GaI3 adsorbed on α-cristobalite SiO2(101) with 4.9 single silanols per nm² (coverage 0.61 per nm², intact) was studied in r2SCAN+rVV10 (remark: this method missed its lab check; counts from the monomer, though the vapour can be largely dimers), where its adsorbate binding energy Eb (more negative = stronger binding) equals -1.16 eV.

Within RPA+rSE@PBEsol//r2SCAN+rVV10, Hf(NMe2)4 adsorbed on chlorinated monoclinic HfO2(-111), with 2.3 terminal Cl and 6.9 bridging Cl per nm² (not dissociated, surface concentration 0.76E14 cm-2) (remark: not checked against measurements; probably bound too strongly, as single excitations are large) is found to have an adsorbate binding energy Eb (more negative = stronger binding) of -0.82 eV.

Within RPBE-D3//r2SCAN+rVV10, atomic Cl adsorbed on clean Si(100)-p(2×2) with buckled dimers (surface concentration 0.85E14 cm-2) (remark: the same calculation in r2SCAN+rVV10 missed its lab check) is found to have an adsorbate binding energy Eb (more negative = stronger binding) of -3.69 eV and an adsorption energy with respect to 1/2 Cl2(g) of -2.40 eV.

Within r2SCAN+rVV10, amorphous Al2O3 bearing 7.2 OH per nm², with adsorbed B2H6 (not dissociated, surface concentration 0.90E14 cm-2) (remark: not checked against measurements; one small patch, and a learned potential made the glass; the surface is metastable, as it has a lower form; at best metastable, as a reacted form is lower in r2SCAN+rVV10) is found to have an adsorbate binding energy Eb (more negative = stronger binding) of -0.50 eV.

Within rev-vdW-DF2, TiCl4 on the bare ruthenium (0001) surface (not dissociated, surface concentration 0.99E14 cm-2) (remark: the same calculation in r2SCAN+rVV10 missed its lab check) is found to have an adsorbate binding energy Eb (more negative = stronger binding) of -3.04 eV.